Calculated properties

With SCAN, we obtain for CaSnN2 (space group P4/nmm) (remark: doubtful: it includes the strain energy of another functional's geometry) a formation energy of -0.4 eV/atom.